Calculated properties

Within HISS, a tungsten vacancy near the interface of amorphous HfO2 on monolayer WSe2 (in monolayer WSe2, 3.2 Å from interface 2, coordinated by 6 Se) (remark: one site in one model; one charge is only metastable; the same calculation in HSE06 missed its lab check) is found to have an Et − EV (+1/0, ML WSe2) of -0.09 eV.